First-principles data

Formula	Space group	Method	High-frequency edge of the phonon DOS [cm⁻¹]	Mean phonon frequency [cm⁻¹]	Debye temperature θ_D from the average phonon frequency [K]	Largest gap in the vibrational density of states (VDOS) [cm⁻¹]	Zero-point vibrational energy [meV/atom]	c_v at 298 K [kJ/(kg K)]
tetragonal Li₂O₂	P4₂/mnm, no. 136	r2SCAN	881	414	794	145	77.0	1.55